Computed values

Crystal, Functional, Density of states within about 0.2 eV of the Fermi level [states/eV per atom], Mean Fermi velocity [10⁵ m/s], Drude plasma energy (mean over directions) [eV], "Resistivity times mean free path, ρλ (mean over directions) [10⁻¹⁶ Ω m²]"
face-centered cubic zirconium, DFT (r2SCAN), 1.417, 4.956, 6.529, 6.189